Computed values

We ran rev-vdW-DF2 on the reaction Ni(CO)4* → Ni(CO)3* + CO* on Si-terminated NiSi2(111) whose surface already holds 5.2 CO per nm² (1.15 nm² cell) (remark: this method missed its lab check on clean surfaces' barriers; the surface itself rearranges; any barrier to entering the layer is left out) and found that its E_TS relative to the gas-phase reactant is -0.03 eV. We ran LAK on r2SCAN geometries on an O atom (bonded to 2 In and 1 Ga; 3.11 Å from the defect) at an O vacancy (charge +2; the missing O was bonded to 2 Ga and 1 Zn; nearest metals Ga at 2.0 Å, Ga at 2.3 Å, Ga at 2.6 Å, Zn at 2.7 Å and In at 3.4 Å) in amorphous mixed oxide of indium, gallium and zinc in the atomic proportions 1:4:1 (remark: such values missed their lab check; a learned potential made the glass; includes a lasting rearrangement of the glass) and found that its C_Q (e²qQ/h) of ¹⁷O is 5.96 MHz. When an O atom (bonded to C, and to Ti of the surface) of intact adsorbed CoCp(CO)2 on clean anatase TiO2(101) (coverage 0.86 per nm²) is calculated with r2SCAN ΔSCF on r2SCAN+rVV10 geometries (remark: not checked against measurements), the core-level O 1s binding-energy shift (relative to O bonded to C in gaseous CoCp(CO)2) is -0.12 eV, the initial-state part of the O 1s shift (relative to O bonded to C in gaseous CoCp(CO)2) is 1.08 eV and the final-state (screening) part of the O 1s shift (relative to O bonded to C in gaseous CoCp(CO)2) is -1.20 eV. We ran r2SCAN+rVV10 on a C atom (bonded to H and 2 C, and to 3 W of the surface) of intact adsorbed Mo(C6H6)2 on clean (110) surface of tungsten (coverage 0.88 per nm²) (remark: partly dissociated, with a bond stretched by over 18%) and found that its bonded C–H distance is 1.12 Å, its length of the shortest carbon–carbon bond is 1.49 Å, its largest bond length d(C–C) is 1.53 Å, its minimum C–W bond distance to the substrate is 2.32 Å, its longest C–W bond length to the surface is 2.65 Å and its height relative to the topmost heavy atom of the surface before adsorption is 1.8 Å. When an interstitial P atom in β-trisilicon tetranitride (charge +2, 1 unpaired electron, no free-carrier scattering, 1e20 defects/cm³) is calculated with HSE06 (partly with r2SCAN force constants) + T-matrix and Boltzmann transport (remark: the same calculation in r2SCAN missed its lab check on dopants that give free carriers; the defect's scattering is probably a little low; leaves out scattering by the defect's spin or reorientation; this method makes the pure crystal's conductivity far too high), the lattice thermal conductivity perpendicular to the c axis at 300 K is 77.6 W/(m K) and the lattice contribution to the thermal conductivity in the c direction at 300 K is 151 W/(m K). We ran r2SCAN on r2SCAN+rVV10 geometries on the adsorbed product of the step H2 → H* + H* (H2 dissociates at a bond to H) on bare Ge(100), with buckled dimers (p(2×2)) (coverage 0.78 per nm²) (remark: the product may have lower forms) and found that its ΔE_vac (adsorbate-covered minus adsorbate-free surface) is -0.03 eV. We ran LAK on r2SCAN geometries on an In atom (bonded to 6 O at 2.10 to 2.41 Å) in amorphous In-Ga-Zn oxide (In:Ga:Zn = 4:1:1) (defect-free, quenched sample 6) (remark: such values missed their lab check, which had only other elements; a learned potential made the glass) and found that its C_Q(¹¹⁵In) is 196 MHz. We ran HSE06+D3(BJ)//r2SCAN+rVV10 on the Ni_n cluster (n = 2) on a clean wurtzite ZnO(10-10) slab (lowest form found, unreacted with the surface) (remark: the same calculation in r2SCAN+rVV10 missed its lab check) and found that its average binding energy per atom of the supported cluster, free-atom reference (positive = bound) is 2.60 eV. When a B atom (bonded to 3 Cl, and to As of the surface) of intact adsorbed BCl3 on bare GaAs(110) (coverage 0.74 per nm²) is calculated with r2SCAN+rVV10, the minimum B–Cl bond length is 1.80 Å, the longest B–Cl bond length is 1.90 Å, the length of the B-As bond to the substrate is 2.13 Å and the height relative to the topmost heavy atom of the surface before adsorption is 1.4 Å. When the removal of one surface atom as H2O(g) on restructured a-Al2O3 with F after adsorption of 5.4 HF molecules per nm² (1.11 nm² cell) is calculated with HSE06//r2SCAN+rVV10 (remark: not checked against measurements; a rebuilt layer, which a real surface needn't reach; an upper bound; one patch of a glass that a learned potential made), the removal energy at the easiest site found, with any ligands taken from the surface is 1.03 eV. When the reaction Ta-N + CH3OH → Ta-OCH3 + H-N of one molecule with one Ta-N bond in Ta3N5 in the amorphous state (at one 2.2 Å bond picked as typical, with the attacked Ta bonded to 6 N, and the leaving N to 4 Ta at angles of 97°, 112° and 122° to the bond) is calculated with rev-vdW-DF2 on r2SCAN+rVV10 geometries (remark: the same calculation in r2SCAN+rVV10 missed its lab check on reaction energies; a learned potential made the glass; other bonds change too; the search is unsure in glasses with a metal; the molecule splits at another bond first), the ΔE_r with respect to the isolated gas molecule and the empty glass host (exothermic if < 0) is 3.84 eV. We ran LAK on r2SCAN geometries on an In atom (neighbours O at 2.05, 2.10, 2.12, 2.19 and 2.28 Å; nearest metal Ga at 3.05 Å; 2.29 Å from the defect) at an O vacancy with one H 3.7 Å away (charge 0; as H on metal; the missing O was bonded to 3 Ga; the metals nearest to the vacant site are Ga at 1.7 Å, In at 2.2 Å, In at 2.3 Å, In at 3.0 Å and Ga at 3.4 Å) in amorphous In-Ga-O with In:Ga = 1:2 (remark: a learned potential made the glass; this form is never the stable one in HSE06) and found that its l = 0 component of the spin population in the atom's PAW augmentation sphere is 0.005 electrons, its p spin population ρ_p inside the atom's PAW sphere is 0.004 electrons and its d-orbital spin population in the atom's PAW sphere is 0.005 electrons. We ran r2SCAN on a Ga atom (bonded to 4 O; 2.45 Å from the defect) at interstitial H (charge -1; as H on metal; nearest metals Ga at 1.5 Å, Ga at 2.5 Å, Ga at 2.8 Å, Ga at 2.9 Å and Ga at 2.9 Å) in amorphous Ga-Zn-O with Ga:Zn = 5:1 (remark: not checked against measurements; a learned potential made the glass; usually not the lowest form at this charge; includes a lasting rearrangement of the glass; without the cell's charged background, about 0.2 eV higher per unit of positive charge; with the core hole its sign may differ) and found that its Ga 1s binding energy shift in the initial-state approximation, relative to the Ga mean in the pristine film is 0.33 eV and its initial-state chemical shift of the Ga 1s XPS binding energy from the same atom's defect-free value is -0.06 eV. We ran rev-vdW-DF2 on the reaction Ir(MeCp)(cod)* → Ir(cyclo[C(CH2)CHCHCHCH])(cod)* + H* on Ir(111) precovered with 7.4 O per nm² (1.61 nm² cell, cod: 1,5-cyclooctadiene) and found that its d_TS(C-H), breaking bond is 1.53 Å, its imaginary frequency of the transition state (magnitude, rigid slab) is 878 1/cm, its net adsorbate charge at the transition state from Bader analysis is 0.51 e and its zero-point energy contribution to the forward activation barrier is -0.14 eV. When F on O's site in wurtzite BeO (P63mc) (net spin 0 μB at charge +1 and 1 μB at charge 0) is calculated with HISS (remark: one charge is never the lowest (negative U); this method missed its lab check), the (+/0) thermodynamic transition level above the valence band edge is 9.06 eV and the (+/0) thermodynamic transition level below the conduction band edge is 1.78 eV. When InGaZnO4 (space group R3m) with 4% Si substitution on the Zn sublattice (4.9×10²⁰ cm⁻³) (crystal with Ga and Zn in separate layers, periodic array of neutral dopants, at the undoped r2SCAN lattice, site symmetry m, no spin-orbit coupling) is calculated with r2SCAN (remark: not checked against measurements), the impurity potential seen by electrons 0.80 eV from E_C at a crystal momentum transfer of 0.50 Å⁻¹ (rms matrix element × V_cell) is 49 eV Å³. We ran r2SCAN on NiGe (nickel monogermanide) (Pnma) (MnP-type structure, axes b < a < c, in shear on (010) along [001], other stresses relaxed) and found that its lowest vibrational frequency of a small supercell strained 8.8% in shear (rigid translations removed, imaginary shown as negative) is 2.84 THz. When a Si atom (bonded to 1 H at 1.51 Å, 1 O at 1.67 Å and 2 Si at 2.34 to 2.37 Å; bonded to the added H; 0.5 Å into the Si from the interface) at an O vacancy with added 2 H (charge 0; at the interface) in a stack of HfO2/Si(001) interface is calculated with r2SCAN ΔSCF on HSE06 geometries (remark: atoms' shifts narrowly missed their lab check; one small model of the interface; the frozen core made Si's shifts 12% too large in test molecules), the Si 2p binding energy shift with respect to the average in the interior of defect-free silicon is 1.24 eV. When an interstitial Ga atom in W2C (tungsten hemicarbide) (P-31m) is calculated with r2SCAN, the net Bader charge of gallium is 0.01 e, the Ga site moment, m(Ga) is 0 μ_B, the V_rel is 13.1 Å3, the shortest Ga-C interatomic distance is 2.28 Å and the shortest Ga-W interatomic distance is 2.45 Å. When SiH3SiH2SiH2* on acac-precovered CoSi(100) (mixed Co–Si termination, 2.6 acac ligands/nm²) (1.56 nm² cell, acac: acetylacetonate) is calculated with RPBE//rev-vdW-DF2 (remark: the same calculation in rev-vdW-DF2 missed its lab check on clean surfaces), the energy of formation from SiH4(g) and H2(g) is 0.33 eV. We ran r2SCAN on Mg-site Au in MgO (magnesium monoxide) (Fm-3m) (net spin 0 μB at charge +3 and 1 μB at charge +2) (remark: such values missed their lab check) and found that its Franck–Condon shift d_FC in charge state +3, from the geometry of charge state +2 is 1.16 eV, its Huang-Rhys parameter for charge state +3, from the relaxed geometry of charge state +2 is 16, its accepting-mode phonon energy ħΩ for charge state +3, along the +3/+2 configuration coordinate is 64 meV, its Franck–Condon shift d_FC in charge state +2, from the geometry of charge state +3 is 1.42 eV, its Huang-Rhys parameter for charge state +2, from the relaxed geometry of charge state +3 is 21 and its accepting-mode phonon energy ħΩ for charge state +2, along the +3/+2 configuration coordinate is 61 meV. When an O atom (bonded to 3 In and 1 Zn; 3.97 Å from the defect) at interstitial H (charge +1; as a hydroxyl; nearest metals Ga at 2.6 Å, In at 2.7 Å, In at 2.8 Å, In at 2.9 Å and Zn at 3.3 Å) in amorphous In-Ga-Zn oxide (In:Ga:Zn = 5:1:6) is calculated with HSE06 on r2SCAN geometries (remark: such values missed their lab check; a learned potential made the glass), the C_Q (e²qQ/h) of ¹⁷O is 3.92 MHz. We ran r2SCAN+rVV10//rev-vdW-DF2 on solid Ti(C8H14NO2)2(NEt2)2 (C8H14NO2 has SMILES COCCN=C(C)C=C(C)[O-]) (molecular crystal, space group P21/c, 4 formula units per primitive cell, hypothetical packing copied from the Zr analogue) (remark: the same calculation in rev-vdW-DF2 missed its lab check on differences between like compounds) and found that its static sublimation energy without vibrational contributions is 160.7 kJ mol⁻¹ and its ΔH_sub(298 K) estimated as ΔE_static − 2RT is 155.8 kJ mol⁻¹. When the recoil ejection of F from the surface of Mo(110), with half a layer of O in threefold hollows (2×1), then modified (added F: 3.6 per nm²) (kick along the outward normal to the F atom, which has 3 F-Mo bonds to the surface and is outermost, 1.12 nm² cell at 0 K, one trajectory after a recoil of 5.296 eV) is calculated with r2SCAN molecular dynamics, the potential energy change at 7.57 fs is 0.92 eV, the potential energy change at 16.35 fs is 2.31 eV, the potential energy change at 25.29 fs is 3.24 eV, the potential energy change at 38.72 fs is 3.93 eV and the potential energy change at 54.82 fs is 4.23 eV.